First-principles data

When Pd3Au2 [P21/m, no. 11] is calculated with r²SCAN, the magnetisation is 0.057 T and the spin polarisation at Fermi level is -55 %.
We ran r²SCAN on MnPt5As [P4/mmm] and found that its states at the Fermi level is 0.40 per eV per atom.